Calculations on AlAuTe2 (Ibam) (temperature: 900, bands: hse06, carriers: electrons, doping: 19) with strained cells' stresses (r2SCAN+rVV10) yield a longitudinal elastic stiffness given to AMSET of 44 GPa. With r2SCAN, we obtain for VNiO2 (P2_1/m) a formation energy per atom of -1.82 eV/atom. Calculations on Os4Mg2Si5(121) (Ibam) with r2SCAN (remark: perhaps lowered by a distortion) yield a surface energy σ of 1.04 J m-2. With r2SCAN, we obtain for Hf8C2O (C2/m) a G of 86 GPa and a Young's modulus E of 217 GPa. With r2SCAN+rVV10, we obtain for CdRb2GeTe4(001) (Fddd) a surface energy σ of 0.21 J m-2. Calculations on Ni2Co3Hf5Li3Ge5 (C2) with r2SCAN+rVV10 yield a formation energy per atom of -0.59 eV/atom. With r2SCAN, we obtain for the (130) surface of Ta10Co10AlGe9 (P-4) (no spin) a surface energy σ of 2.80 J m-2. With ensemble Monte Carlo (on r2SCAN's valleys corrected by HSE06, with an input set by hand), we obtain for CdZnS2 (I-42d) (bands: hse06, direction: fastest, kelvin: 300, field: 100, length: 50, mass: 0.124, alpha: 1.15, height: 1.48, deformation: 1.35) (remark: with an input chosen by hand) an electron v_avg from x = 0 to 50 nm under an applied field of 100 kV/cm of 2.84 10⁷ cm/s and a MC-simulated electron mobility μ_n along the applied field of 780 cm²/Vs. Calculations on ScHf2Ir2PdBiSb2 (Imm2) with r2SCAN yield a bulk modulus B_0 of 138 GPa. Calculations on K5CuO4 (Cc) with r2SCAN+U yield a G of 9 GPa and a Young's modulus E of 24 GPa. With r2SCAN, we obtain for IrReSi2 (P2_1) a magnetic moment per atom of 0.00 Bohr magnetons per atom. Calculations on SrThV2O8 (I-4) (temperature: 300) with HSE06 yield a phonon thermal conductivity in the direction of highest conductivity at 300 K from HSE06 Boltzmann transport calculations of 3.53 W m-1 K-1, a directionally averaged lattice thermal conductivity κ_L of the isotopically pure crystal at 300 K from the HSE06 phonon BTE of 3.23 W m-1 K-1, a four-phonon scattering fraction for heat-carrying phonons at 300 K (BTE, HSE06) of 4.1 %, a phonon mean free path at 50% cumulative lattice thermal conductivity at 300 K (BTE, HSE06) of 21.8 nm, an aa component of the lattice thermal conductivity tensor at 300 K (phonon Boltzmann equation, DFT-HSE06) of 3.53 W m-1 K-1 and a HSE06 phonon thermal conductivity in the b direction at 300 K from Boltzmann transport theory of 3.53 W m-1 K-1. With r2SCAN+rVV10, for the best-conducting or the mean polarisation, we obtain for Sn5Hf3S12 (R-3m) (remark: above a zero of ε1 at 1.33 eV that is too damped to count) a first plasmon energy E_p (best-conducting or mean polarisation) of 19.00 eV. Calculations on GaTl2Mg5 (I4/mcm) with r2SCAN yield a formation energy per atom of -0.07 eV/atom. Calculations on Ir2Ni (Pnma) with r2SCAN yield a reflectivity at 58.4 nm (TDDFT) of 24.9 %, a reflectivity at 30.4 nm (TDDFT) of 2.43 %, an absorption length at 58.4 nm (TDDFT) of 4.1 nm and an absorption length at 30.4 nm (TDDFT) of 13.1 nm. Calculations on WIn2N4 (Fd-3m) with HSE06 yield a calculated energy gap of 2.65 eV. With r2SCAN, we obtain for Be2SiO4 (I-42d) a density of 3.22 g/cm³, a ΔE vs. competing phases of 75 meV atom⁻¹ and an energy of cohesion of 6.31 eV/atom. Experimentally, Be2SiO4 (phenakite, R-3) has a density of 2.99 g/cm³ (mineral specific gravity). Calculations on BaAs (P-62m) with r2SCAN+rVV10 yield a V/N of 35.8 Å3/atom. With HSE06, we obtain for InSb3O6 (C2) a calculated energy gap of 3.38 eV. With r2SCAN, we obtain for Cd3Pd2La(21-31) (P6/mmm) a vacuum work function of 3.69 eV. Calculations on ZnSb2O6 (P42/mnm) with r2SCAN yield a Debye average elastic wave velocity (v_m) of 4.18 km/s, a maximum speed of sound in any direction of 7.91 km/s, a minimum sound velocity over all directions of 2.61 km/s, a longitudinal acoustic impedance of the polycrystalline aggregate of 46.3 MRayl and a minimum lattice thermal conductivity at 300 K (Cahill model) of 1.29 W m-1 K-1. Calculations on GaTlCs6Sb4 (I222) with r2SCAN yield a density of 4.54 g/cm³ and an energy of cohesion of 2.12 eV/atom. With r2SCAN, we obtain for Pt4Zr3Sb4 (I-42m) a V/N of 23.2 Å3/atom. Calculations on Li8Hg2Sn (R-3m) with r2SCAN yield a resistivity ρ at 300 K of 30.3 μΩ cm. With r2SCAN, we obtain for NbTi2B6 (R-3m) a V/N of 8.8 Å3/atom. Calculations on DyCo2B2 (I4/mmm) with r2SCAN yield a density of 8.62 g/cm³, a ΔE vs. competing phases of -44 meV atom⁻¹ and a total DOS at the Fermi energy of 0.28 per eV per atom. With PBEsol, we obtain for Pd2Li2H3 (P4/mmm) an ω_log of 41.8 meV, a λ_L (clean limit) of 46 nm, a coherence length ξ of the defect-free superconductor of 553 nm, a Fermi-surface variation of the superconducting energy gap Δ of 103 % and a twice the first moment of the Eliashberg function α²F(ω) of 2057 meV². Calculations on MnTl3O3 (P-1) with r2SCAN+U yield a calculated smallest direct gap of 1.67 eV and a bandgap calculated with spin–orbit coupling (SOC) of 1.29 eV. Calculations on WHgAsPSe2 (P3m1) with r2SCAN+rVV10 yield a G of 24 GPa and a Young's modulus E of 60 GPa. Calculations on Mo4Nb7Hf (P-3m1) with r2SCAN yield a line resistivity at 8 nm linewidth and 300 K (square cross-section, r2SCAN) of 31.1 μΩ cm. Calculations on SbNOF6 (Pa-3) with r2SCAN+rVV10 yield a formation energy per atom of -1.93 eV/atom. Calculations on Ti9Co2MgI6 (Pmm2) (wavelength: 555, thickness: 200) with r2SCAN, from the optical spectrum yield a Drude plasma frequency of 1.24 eV.